DFT results

r²SCAN run on Os2YSi2 [I4/mmm] finished: average interband ε₂ between 800 and 2500 nm = 24
r²SCAN run on Ru2Zr3Si4 [C2/m] finished: average interband ε₂ between 800 and 2500 nm = 33
r²SCAN run on Ir2RhCo2 [P-3m1] finished: average interband ε₂ between 800 and 2500 nm = 84
r²SCAN run on IrTiSc [Pnma] finished: average interband ε₂ between 800 and 2500 nm = 27
r²SCAN run on IrTc3 [P63/mmc] finished: average interband ε₂ between 800 and 2500 nm = 55
r²SCAN run on VNb2TaN [P4/mmm] finished: average interband ε₂ between 800 and 2500 nm = 44
r²SCAN run on AuTi4GeC2 [P-6m2] finished: average interband ε₂ between 800 and 2500 nm = 42
r²SCAN run on HfRhPtIn [I-4m2] finished: average interband ε₂ between 800 and 2500 nm = 28
r²SCAN run on PtPdGe2 [Pmn21] finished: average interband ε₂ between 800 and 2500 nm = 30
r²SCAN run on PtPd8As2 [C2/m] finished: average interband ε₂ between 800 and 2500 nm = 47
r²SCAN+rVV10 run on Y6GeSi2Te3 [C2/m] finished: average interband ε₂ between 800 and 2500 nm = 13
r²SCAN run on RuGe [Pnma] finished: average interband ε₂ between 800 and 2500 nm = 19